Computed values

| Formula | Symmetry | Case | Theory | Result |
|---|---|---|---|---|
| SnAg3 | P-3m1, #164 | - | GGA-PBEsol | resistivity times mean free path, ρλ (in the basal plane) 8.928 10⁻¹⁶ Ω m²; resistivity times mean free path, ρλ (along c) 10.90 10⁻¹⁶ Ω m² |
| ordered InP0.5Sb0.5 | R-3m, #166 | - | PW91 | resistivity times mean free path, ρλ (in the basal plane) 10.75 10⁻¹⁶ Ω m²; resistivity times mean free path, ρλ (along c) 12.49 10⁻¹⁶ Ω m² |
| bcc Rb | - | ε_biax = +2.4% in the (111) plane | r²SCAN | resistivity times mean free path, ρλ (in the basal plane) 27.04 10⁻¹⁶ Ω m²; resistivity times mean free path, ρλ (along c) 27.13 10⁻¹⁶ Ω m²; energy relative to the unstrained cell 1.652 meV/atom; mean in-plane stress, positive in tension 0.120 GPa |
| WTiC | I-4m2, #119 | - | GGA-PBEsol | resistivity times mean free path, ρλ (in the basal plane) 14.49 10⁻¹⁶ Ω m²; resistivity times mean free path, ρλ (along c) 16.54 10⁻¹⁶ Ω m²; Poisson's ratio (Hill average) 0.297; longitudinal speed of sound in a polycrystal 5.930 km/s; transverse speed of sound in a polycrystal 3.184 km/s; elastic Debye temperature 454.5 K |
| fcc Pt | - | biaxially strained by +2.4% in the (001) plane, cell otherwise fixed | GGA-PBEsol | resistivity times mean free path, ρλ (in the basal plane) 3.636 10⁻¹⁶ Ω m²; resistivity times mean free path, ρλ (along c) 3.544 10⁻¹⁶ Ω m²; energy relative to the unstrained cell 30.92 meV/atom; mean in-plane stress, positive in tension 12.66 GPa |
| Cu2TaHf | P-6m2, #187 | - | r²SCAN | resistivity times mean free path, ρλ (in the basal plane) 9.262 10⁻¹⁶ Ω m²; resistivity times mean free path, ρλ (along c) 11.65 10⁻¹⁶ Ω m² |
| Cu3Au-type Rh3Hf | - | ε_biax = -3.6% in the (001) plane | GGA-PBEsol | resistivity times mean free path, ρλ (in the basal plane) 6.650 10⁻¹⁶ Ω m²; resistivity times mean free path, ρλ (along c) 7.444 10⁻¹⁶ Ω m²; energy relative to the unstrained cell 48.01 meV/atom; mean in-plane stress, positive in tension -15.19 GPa |
| HfTi2N3 | I4/mmm | - | r²SCAN | resistivity times mean free path, ρλ (in the basal plane) 5.976 10⁻¹⁶ Ω m²; Poisson's ratio (Hill average) 0.233; longitudinal speed of sound in a polycrystal 7.825 km/s; transverse speed of sound in a polycrystal 4.616 km/s; elastic Debye temperature 699.0 K |